DFT results

| Crystal | Space group | Case | Functional | Surface energy [J/m²] |
|---|---|---|---|---|
| Nd3FeGaSe7 | P63, #173 | (10-10) facet, terminated by half a layer of Fe over Se, Se, Se, Nd, Nd, Se, GaSe, Nd, Se, Se, Se, Se, Nd, GaSe, Se, Nd, Nd, Se, Se, Se, 2 Fe and Se | r²SCAN | 0.5 |